First-principles data

At the r²SCAN level, Ga₅NiSiSr₂ [P6₃/mmc, hexagonal] shows a net magnetization of 0.00 Bohr magnetons per atom.
According to r²SCAN, NiBe2 [P63/mmc] has a net magnetization of 0.00 Bohr magnetons per atom.
According to r²SCAN+rVV10, LaNbS₄ [I4/mcm, tetragonal] has a net magnetization of 0.00 Bohr magnetons per atom.
According to r²SCAN, CoCr₃Te₆ [P3̄1c, trigonal] has a net magnetization of 0.92 Bohr magnetons per atom.
At the r²SCAN+U level, Fe₃Li₂O₅ [C2/m, monoclinic] shows a net magnetization of 0.00 Bohr magnetons per atom.
At the r²SCAN level, Mn₂Ti [Cmcm, orthorhombic] shows a net magnetization of 0.62 Bohr magnetons per atom.
At the r²SCAN level, melilite-type Be₂O₇SiY₂ shows a net magnetization of 0.00 Bohr magnetons per atom.
At the r²SCAN+rVV10 level, ScTiSbO6 [Pbcn] shows a net magnetization of 0.00 Bohr magnetons per atom.
At the r²SCAN level, spinel Hf₃N₄ shows a net magnetization of 0.00 Bohr magnetons per atom.
At the r²SCAN+rVV10 level, Au₃Mn₂Sb₃ [R3m, rhombohedral] shows a net magnetization of 1.08 Bohr magnetons per atom.
According to r²SCAN, N₂₁Sc₈Ti₁₀ [Cm, monoclinic] has a net magnetization of 0.00 Bohr magnetons per atom.
According to r²SCAN+U, CoF₅Mo [I4̄, tetragonal] has a net magnetization of 0.00 Bohr magnetons per atom.
At the r²SCAN level, N₂O₁₀Y₂Zr₅ [P1̄, triclinic] shows a net magnetization of 0.00 Bohr magnetons per atom.
At the r²SCAN level, In₂MoO₆ [P321, trigonal] shows a net magnetization of 0.00 Bohr magnetons per atom.
At the r²SCAN level, Cu2ZnO2 [P212121] shows a net magnetization of 0.00 Bohr magnetons per atom.
According to r²SCAN+U, FeO₂Rb [Cc, monoclinic] has a net magnetization of 0.00 Bohr magnetons per atom.